[PBEsol ΔSCF on r2SCAN+rVV10 geometries] AlN(0001), with OH on three in four of the top Al atoms and H2O on the rest, Si atom (in ClH2Si; bonded to 2 H and Cl, and to O of the surface) of reacted SiH2Cl2 (split into ClH2Si (on O) and Cl (with no bond to the surface)), coverage 1.00 per nm² (remark: not checked against measurements; the slab has an unscreened polarization field; the surface is metastable, as it has a lower form; other products may be lower): Si 2p3/2 core-level shift relative to Si bonded to 2 H and 2 Cl in gas-phase SiH2Cl2 = -2.48 eV
[HSE06 ΔSCF on r2SCAN+rVV10 geometries] hydroxylated monoclinic HfO2(001), with 7.6 bridging OH per nm², Si atom (in Cl5Si2; bonded to 3 Cl and Si) of the adsorbed product of the step O-H* + Si2Cl6 → O-Si(SiCl3)Cl2* + HCl (SiCl3 = trichlorosilyl), coverage 0.95 per nm² (remark: not checked against measurements; the product may have lower forms): Si 2p3/2 XPS chemical shift referenced to the Si atom bonded to Si and 3 Cl in the free Si2Cl6 molecule = -2.07 eV
[r2SCAN ΔSCF on r2SCAN+rVV10 geometries] Ru(0001) with one fcc-bound H atom per top-layer Ru atom, Si atom (in C8H22N2Si; bonded to H and 2 N, and to 2 Ru of the surface) of reacted SiH2(NHtBu)2 (turned into C8H23N2Si (with H from the slab, on Ru)), adsorption density 0.63 nm⁻² (remark: not checked against measurements; other products may be lower): core-level Si 2p3/2 binding-energy shift (relative to Si bonded to 2 H and 2 N in gaseous SiH2(NHtBu)2, after adding the adsorbate-free surface's work function) = -0.01 eV, initial-state part of the Si 2p3/2 shift (relative to Si bonded to 2 H and 2 N in gaseous SiH2(NHtBu)2, after adding the adsorbate-free surface's work function) = 2.84 eV, final-state (screening) part of the Si 2p3/2 shift (relative to Si bonded to 2 H and 2 N in gaseous SiH2(NHtBu)2, after adding the adsorbate-free surface's work function) = -2.85 eV
[HSE06 ΔSCF on r2SCAN+rVV10 geometries] pristine anatase TiO2(101), Si atom (bonded to O and 3 C) of intact adsorbed SiMe3(OMe), adsorption density 0.86 nm⁻² (remark: not checked against measurements): core-level Si 2p3/2 binding-energy shift (relative to Si bonded to O and 3 C in gaseous SiMe3(OMe)) = 0.45 eV